Simulation summary

crystal, case, theory, remark, result
amorphous TiO2 with 4.1 OH per nm², "reaction Ru(tmm)(CO)3 → Ru(tmm)(CO)2* + CO (Ru(tmm)(CO)3 = tricarbonyl(trimethylenemethane)ruthenium) at a full inhibitor layer of acetylacetone (enol) (bound by Hacac + OH* → C5H7O2* + H2O; 2.0 per nm²), 1.46 nm² cell, gas at 10 Pa", transition-state theory on rev-vdW-DF2//r²SCAN+rVV10, not checked against measurements; an unconfirmed saddle; one patch of a glass that a learned potential made; with estimated vibrations, "common logarithm of the forward reaction rate coefficient (per second, from the adsorbed state) at 250 °C -7.5"
"amorphous SiO₂ with a methylated surface, used as a model of SiOCH, having 2.8 Si-CH₃ and 1.4 OH per square nanometer", "reaction [C2H3O2]* + Ru(cymene)(chd) → [C2H3O2]Ru(cymene)* + chd (Ru(cymene)(chd) = (1,3-cyclohexadiene)(p-cymene)ruthenium) at a full inhibitor layer of acetic acid (bound by AcOH + OH* → C2H3O2* + H2O; 0.7 per nm²), cell footprint 1.45 nm², gas pressure set to 10 Pa", transition-state theory on optB88-vdW//r²SCAN+rVV10, "not checked against measurements; from a constrained structure, not a true saddle; one patch of a glass that a learned potential made; the constraint may raise the top; the slab may have a lower form; the true top may be higher; with estimated vibrations", "common logarithm of the forward reaction rate coefficient (per second, from the adsorbed state) at 250 °C -17.7"
a-Al₂O₃ slab with 7.2 surface OH per nm², "reaction O-H* + MoCl5 → O-MoCl4* + HCl at a full inhibitor layer of benzenethiol (bound by PhSH + OH* → C6H5S* + H2O; 2.7 per nm²), less one molecule per cell,, cell footprint 1.11 nm², gas pressure set to 10 Pa", transition-state theory on optB88-vdW//r²SCAN+rVV10, not checked against measurements; one patch of a glass that a learned potential made; the slab has a lower form; with estimated vibrations, "common logarithm of the forward reaction rate coefficient (per second, from the adsorbed state) at 400 °C 2.2"
"amorphous Si₃N₄, surface groups: 4.3 NH₂/nm² + 4.3 NH/nm²", "reaction [C6H4N3]* + Ru(EtCp)2 → EtCp* + [C6H4N3]Ru(EtCp) (Ru(EtCp)2 = bis(ethylcyclopentadienyl)ruthenium) at a full inhibitor layer of benzotriazole (bound by benzotriazole + NH2* → C6H4N3* + NH3; 3.4 per nm²), cell footprint 1.16 nm², gas pressure set to 10 Pa", transition-state theory on optB88-vdW//r²SCAN+rVV10, "not checked against measurements; from a constrained structure, not a true saddle; its edge-sharing tetrahedra may be unusually reactive; one patch of a glass that a learned potential made; the slab has a lower form; with estimated vibrations", "common logarithm of the forward reaction rate coefficient (per second, from the adsorbed state) at 250 °C -67.0"
H-terminated Si(110) (one H per top-layer Si atom), "reaction Si-H* + SiHCl3 → Si-SiHCl2* + HCl, cell footprint 1.25 nm², gas pressure set to 10 Pa", transition-state theory on optB88-vdW//r²SCAN+rVV10, r2SCAN+rVV10 missed its lab check on sticking probabilities; with estimated vibrations, "common logarithm of the forward reaction rate coefficient (per second, from the adsorbed state) at 250 °C -11.7"
a-HfO₂ slab with 6.7 surface OH per nm², "reaction O-H* + HfCp2Me2 → O-Hf(C5H5)2Me* + CH4 (HfCp2Me2 = bis(cyclopentadienyl)dimethylhafnium) at a full inhibitor layer of aniline (bound by aniline + OH* → C6H6N* + H2O; 4.2 per nm²), less one molecule per cell,, cell footprint 1.19 nm², gas pressure set to 10 Pa", transition-state theory on HSE06-D3(BJ)//r²SCAN+rVV10, not checked against measurements; one patch of a glass that a learned potential made; with estimated vibrations, "common logarithm of the forward reaction rate coefficient (per second, from the adsorbed state) at 250 °C -9.1"
"amorphous WO₃ with an OH density of 4.1 nm⁻², as a model of native W oxide", "reaction MoOCl4 → MoOCl3* + Cl*, cell footprint 1.46 nm², gas pressure set to 10 Pa", transition-state theory on HSE06-D3(BJ)//r²SCAN+rVV10, r2SCAN+rVV10 missed its lab check on sticking probabilities; one patch of a glass that a learned potential made; with estimated vibrations, "common logarithm of the forward reaction rate coefficient (per second, from the adsorbed state) at 250 °C 4.9"
amorphous Ta2O5 with 4.7 OH per nm², "reaction [C5H7O2]* + MoCl5 → Cl* + [C5H7O2]MoCl4* at a full inhibitor layer of acetylacetone (enol) (bound by Hacac + OH* → C5H7O2* + H2O; 3.1 per nm²), less one molecule per cell,, 1.27 nm² cell, gas at 10 Pa", transition-state theory on optB88-vdW//r²SCAN+rVV10, not checked against measurements; one patch of a glass that a learned potential made; the slab has a lower form; with estimated vibrations, "common logarithm of the forward reaction rate coefficient (per second, from the adsorbed state) at 400 °C 2.2"
pristine TiN(100), "reaction [C4H9S]* + Mo(MeCp)(CO)2(NO) → [C4H9S]Mo(MeCp)(CO)(NO)* + CO (Mo(MeCp)(CO)2(NO) = dicarbonyl(methylcyclopentadienyl)(nitrosyl)molybdenum) at a full inhibitor layer of butanethiol (bound by BuSH → C4H9S* + ½ H2; 5.6 per nm²), less one molecule per cell,, cell footprint 1.78 nm², gas pressure set to 10 Pa", transition-state theory on rev-vdW-DF2//r²SCAN+rVV10, not checked against measurements; an unconfirmed saddle; other bonds change too; the reference layer relaxed to a lower form; with estimated vibrations, "common logarithm of the forward reaction rate coefficient (per second, from the adsorbed state) at 250 °C -13.1"
bare Ru(0001), "reaction HfCp(NMe2)3 → C11H22HfN3* + H* (by C-H scission; HfCp(NMe2)3 = (cyclopentadienyl)tris(dimethylamido)hafnium) at a full inhibitor layer of butylphosphonic acid (bound by BuPO3H2 → PC4H10O3* + ½ H2; 5.7 per nm²), less one molecule per cell,, 1.57 nm² cell, gas at 10 Pa", transition-state theory on rev-vdW-DF2//r²SCAN+rVV10, "not checked against measurements; from a constrained structure, not a true saddle; the reference layer relaxed to a lower form; with estimated vibrations", "common logarithm of the forward reaction rate coefficient (per second, from the adsorbed state) at 250 °C -41.5"
bare Cu(111), "reaction HfCpCl3 → HfCl3* + C5H5* (HfCpCl3 = trichloro(cyclopentadienyl)hafnium), 0.88 nm² cell, gas at 10 Pa", transition-state theory on optB88-vdW//r²SCAN+rVV10, r2SCAN+rVV10 missed its lab check on sticking probabilities; with estimated vibrations, "common logarithm of the forward reaction rate coefficient (per second, from the adsorbed state) at 250 °C 3.9"
"amorphous Si₂N₂O surface terminated with 1.7 NH₂, 3.4 OH and 3.4 NH groups per nm²", "reaction O-H* + Si2H6 → O-SiH3* + SiH4, cell footprint 1.18 nm², gas pressure set to 10 Pa", transition-state theory on optB88-vdW//r²SCAN+rVV10, r2SCAN+rVV10 missed its lab check on sticking probabilities; its edge-sharing tetrahedra may be unusually reactive; one patch of a glass that a learned potential made; the slab has a lower form; with estimated vibrations, "common logarithm of the forward reaction rate coefficient (per second, from the adsorbed state) at 250 °C -3.9"
clean (0001) surface of cobalt, "reaction SiMe2(NMe2)2 → SiMe2(NMe2)* + NMe2* (SiMe2(NMe2)2 = bis(dimethylamino)dimethylsilane), cell footprint 0.84 nm², gas pressure set to 10 Pa", transition-state theory on optB88-vdW//r²SCAN+rVV10, r2SCAN+rVV10 missed its lab check on sticking probabilities; crowded by its periodic images; with estimated vibrations, "common logarithm of the forward reaction rate coefficient (per second, from the adsorbed state) at 250 °C 3.0"
w-CoO(0001) with a bridging OH density of 5.7 × 10¹⁴ cm⁻² (Co native oxide model), "reaction [C2H3O2]* + MoO2Cl2 → Cl* + [C2H3O2]MoO2Cl* at a full inhibitor layer of acetic acid (bound by AcOH + OH* → C2H3O2* + H2O; 5.7 per nm²), cell footprint 1.40 nm², gas pressure set to 10 Pa", transition-state theory on rev-vdW-DF2//r²SCAN+rVV10, "not checked against measurements; from a constrained structure, not a true saddle; its electronic state is in doubt; this method nearly closes the oxide's gap; with estimated vibrations", "common logarithm of the forward reaction rate coefficient (per second, from the adsorbed state) at 400 °C 11.5; log10(forward TOF / s⁻¹) at 400 °C, without the back reaction 0.9"
bare C54-TiSi2(001), "reaction Ru(cymene)(chd) → Ru(chd)* + cymene* (Ru(cymene)(chd) = (1,3-cyclohexadiene)(p-cymene)ruthenium), 1.57 nm² cell, gas at 10 Pa", transition-state theory on optB88-vdW//r²SCAN+rVV10, r2SCAN+rVV10 missed its lab check on sticking probabilities; a higher saddle may lie on the way; a lower path may exist; its electronic state is in doubt; other bonds change too; the adsorbed molecule has a nearly broken bond; the saddle covers only part of the step; the saddle may be that of another motion; the slab has a lower form; with estimated vibrations, "common logarithm of the forward reaction rate coefficient (per second, from the adsorbed state) at 250 °C 6.4"
clean (110) surface of tungsten, "reaction [S]* + MoF6 → F* + [S]MoF5* at a full inhibitor layer of butanethiol (bound by BuSH → C4H9* + S* + ½ H2; 2.7 per nm²), cell footprint 1.48 nm², gas pressure set to 10 Pa", transition-state theory on rev-vdW-DF2//r²SCAN+rVV10, "not checked against measurements; from a constrained structure, not a true saddle; with estimated vibrations", "common logarithm of the forward reaction rate coefficient (per second, from the adsorbed state) at 400 °C 3.8"
bare Mo(110), "reaction [C5H7O2]* + MoCp2H2 → H* + [C5H7O2]MoH(C5H5)2* (MoCp2H2 = bis(cyclopentadienyl)dihydridomolybdenum) at a full inhibitor layer of acetylacetone (enol) (bound by Hacac → C5H7O2* + ½ H2; 3.3 per nm²), 1.54 nm² cell, gas at 10 Pa", transition-state theory on optB88-vdW//r²SCAN+rVV10, "not checked against measurements; from a constrained structure, not a true saddle; its electronic state is in doubt; with estimated vibrations", "common logarithm of the forward reaction rate coefficient (per second, from the adsorbed state) at 250 °C -48.9"
AlN(0001) with 0.75 ML NH₂ + 0.25 ML NH₃ on the surface Al atoms, "reaction N-H* + MoOF4 → N-MoF4(OH)*, cell footprint 1.00 nm², gas pressure set to 10 Pa", transition-state theory on ωB97M-V//r²SCAN+rVV10, r2SCAN+rVV10 missed its lab check on sticking probabilities; a lower path may exist; includes a surface proton's move; other bonds change too; the polar slab has an unscreened field; with estimated vibrations, "common logarithm of the forward reaction rate coefficient (per second, from the adsorbed state) at 250 °C 5.3"
"Cu₂O(100) with a bridging OH density of 5.6 nm⁻², as a model of the native oxide on Cu", "reaction O-H* + HfCl4 → O-HfCl3* + HCl at a full inhibitor layer of acetylacetone (enol) (bound by Hacac + OH* → C5H7O2* + H2O; 2.8 per nm²), less one molecule per cell,, cell footprint 1.43 nm², gas pressure set to 10 Pa", transition-state theory on optB88-vdW//r²SCAN+rVV10, not checked against measurements; with estimated vibrations, "common logarithm of the forward reaction rate coefficient (per second, from the adsorbed state) at 250 °C 2.4; decadic logarithm of the reverse reaction rate constant, k in s⁻¹, at 250 °C 11.2"